Within r2SCAN+rVV10 with HSE06 band edges, the point defect Fe_Sb in monoclinic antimony triselenide (space group C2/m) (Wyckoff 4i, x = 0.3, y = 0, z = 0.86, growth conditions giving the defect its lowest formation energy) is found to have a formation energy with Fermi level at valence band top (charge +3) of 0.57 eV, a formation energy with Fermi level at valence band top (charge +2) of 0.43 eV, a formation energy with Fermi level at valence band top (charge +1) of 0.49 eV, a formation energy with Fermi level at valence band top (charge 0) of 0.11 eV and a formation energy with Fermi level at valence band top (charge -1) of 0.61 eV. Br on As's site in zinc-blende GaAs (space group F-43m) (in the growth that favours it most) was studied in r2SCAN with HSE06 band edges (remark: further charges may be stable), where its formation energy with Fermi level in mid gap equals 1.72 eV. The (100) face of monoclinic SrLaO2(O2) (space group Cm) (O-terminated, with O, O and La beneath, from the bulk band edges) was studied in r2SCAN, where its electron affinity equals 5.54 eV. The point defect La_Ba in cubic BZO was studied in r2SCAN with HSE06 band edges (remark: further charges may be stable), where its unpaired electrons (charge +1) equals 0.00 and its unpaired electrons (charge 0) equals 1. Within r2SCAN, the (111) surface of HoIr2 (space group Fd-3m) (ending in half a plane of Ir over Ho) is found to have a surface energy of 2.22 J/m². Al on Mg's site in CaMg2As2 (space group P-3m1) was studied in HSE06, where its transition level above valence band (+1/0) equals 1.88 eV and its transition level below conduction band (+1/0) equals 0.03 eV. Li on Mg's site in normal spinel Mg2TiO4 (space group Fd-3m) was studied in r2SCAN with HSE06 band edges (remark: further charges may be stable), where its transition level above valence band (0/-1) equals 1.31 eV and its transition level below conduction band (0/-1) equals 4.99 eV. the (001) MoSi2-type Ti2Zn surface (space group I4/mmm) (Zn-terminated, with Ti beneath and, on the other side, Ti-terminated, with Ti beneath) was studied in r2SCAN, where its mean surface energy equals 1.79 J/m² and its mean tensile surface stress averaged over directions equals 2.1 N/m. The point defect Mg_Al in hexagonal InAlO3 (space group P63/mmc) (under the most favorable growth conditions for the defect) was studied in r2SCAN with HSE06 band edges (remark: further charges may be stable), where its formation energy with Fermi level at valence band top (charge +1) equals 2.17 eV, its formation energy with Fermi level at valence band top (charge 0) equals 1.34 eV and its formation energy with Fermi level at valence band top (charge -1) equals 2.75 eV. rhombohedral BaSrPtAl (space group R3m) was studied in r2SCAN+rVV10, where its states at Fermi level with spin-orbit coupling equals 0.68 per eV per atom. Within r2SCAN with HSE06 band edges, Mg on Hg's site in Mg2HgS3 (space group Fdd2) is found to have a transition level above valence band (+1/0) of 0.10 eV and a transition level below conduction band (+1/0) of 2.65 eV. The point defect Se_As in orthorhombic arsenic selenide (space group Pnma) (4c position, (x, y, z) = (0.37, 0.25, 0.96)) was studied in HSE06 (remark: The perfect crystal gains by a distortion that a defect or a carrier set off in another calculation, so it is probably unstable at 0 K, and these numbers are for the undistorted form), where its transition level above valence band (+1/-1) equals 0.76 eV and its transition level below conduction band (+1/-1) equals 0.51 eV. Within HSE06, the (Sr_Hf + Ti_Hf) complex in monoclinic HZO (space group Pc) (ordered arrangement of the alloy atoms) is found to have a binding energy (positive if they attract) (Fermi level at mid-gap) of 0.34 eV and a binding energy (positive if they attract) (Fermi level at the conduction band's bottom) of -0.44 eV. the (100) cubic CoGa4 surface (space group Im-3m) (terminated by half a plane of Ga, with Co beneath) was studied in r2SCAN, where its outer atoms move out from slab middle (Ga) equals -0.08 Å. the (10-1) monoclinic PrVO3 surface (space group P21/c) (terminated by 2 O, with O beneath, from the bulk band edges) was studied in HSE06 (remark: 4f levels left out), where its ionization energy equals 4.76 eV. Within r2SCAN, the (111) double perovskite barium zinc tungstate surface (terminated by half a plane of Zn, with BaO3 beneath, from the bulk band edges) is found to have an electron affinity of 1.36 eV. the (0001) hexagonal BaGaGe surface (space group P63/mmc) (Ba-terminated, with Ga beneath) was studied in r2SCAN, where its work function equals 2.63 eV. Within HSE06, the (110) surface of AgZn2AlSe4 (space group I-42m) (ending in Se over 2 Zn, from the bulk band edges) is found to have an electron affinity of 4.19 eV. Within r2SCAN with HSE06 band edges, the point defect Al_Ga in tetragonal OsGa3 (space group P42/mnm) (8j site at (0.35, 0.35, 0.27), most favorable growth conditions for the defect) is found to have a formation energy with Fermi level in mid gap of 0.07 eV. Within r2SCAN+rVV10 with HSE06 band edges, the point defect Se_i in triclinic In3AsSe6 (space group P-1) (under the most favorable growth conditions for the defect) is found to have a formation energy with Fermi level in mid gap of 0.83 eV. Within r2SCAN+rVV10, a substitutionally disordered alloy of Nb0.75Ta0.25S2 (space group P63/mmc) is found to have a volume of 19.5 Å³ per atom. The point defect Vac_O in orthorhombic zinc metavanadate (space group Pbcn) (crystallographic site 8d, x/a = 0.08, y/b = 0.12, z/c = 0.6) was studied in HSE06 (remark: further charges may be stable), where its transition level above valence band (+2/+1) equals 2.15 eV and its transition level below conduction band (+2/+1) equals 1.36 eV. monoclinic NiRhBO5 (space group Cc) was studied in r2SCAN, where its magnetic moment equals 0.00 μB per atom. Within r2SCAN+rVV10, monoclinic CrTaSe4 (space group P2/m) is found to have a formation energy of -0.85 eV per atom. Within r2SCAN with HSE06 band edges, the point defect Cu_i in silicon (under the most favorable growth conditions for the defect) is found to have a formation energy with Fermi level at valence band top (charge +1) of 0.96 eV and a formation energy with Fermi level at valence band top (charge 0) of 2.00 eV. Mg on Zr's site next to interstitial F in monoclinic ZrO2 (space group P21/c) was studied in HSE06 (remark: Mg_Zr–F_i can rearrange into a lower defect; shallow levels aren't counted), where its lowest stable charge equals -3 e. The point defect V_Cd in rhombohedral CdZn4Se5 (space group R3m) (under the most favorable growth conditions for the defect) was studied in r2SCAN with HSE06 band edges (remark: further charges may be stable), where its formation energy with Fermi level at valence band top (charge +2) equals 1.48 eV, its formation energy with Fermi level at valence band top (charge +1) equals 1.48 eV, its formation energy with Fermi level at valence band top (charge -1) equals 1.56 eV and its formation energy with Fermi level at valence band top (charge -2) equals 2.67 eV. Within r2SCAN with HSE06 band edges, the point defect Zr_Sc in orthorhombic scandium tungstate (remark: further charges may be stable) is found to have a transition level above valence band (+1/0) of 4.91 eV and a transition level below conduction band (+1/0) of 0.84 eV. the (100) monoclinic Be2Ge2AsP3 surface (space group C2) (terminated by half a plane of P, with BeGe beneath, from the bulk band edges) was studied in r2SCAN, where its ionization energy equals 5.60 eV. the (110) tetragonal Sr4BiPO surface (space group I4mm) (terminated by half a plane of Sr, with Sr2BiPO beneath, from the bulk band edges) was studied in r2SCAN+rVV10, where its ionization energy equals 2.47 eV. the (101) monoclinic monocalcium aluminate surface (space group P21/m) (AlO-terminated, with AlO3 beneath, from the bulk band edges) was studied in r2SCAN, where its ionization energy equals 5.97 eV. Within r2SCAN, the (11-1) monoclinic Cu2Ga2SeS3 surface (space group C2) (CuGaSeS-terminated, with GaS2 beneath and, on the other side, Cu-terminated, with GaS2 beneath) is found to have a mean surface energy of 0.51 J/m² and a mean tensile surface stress averaged over directions of 0.4 N/m.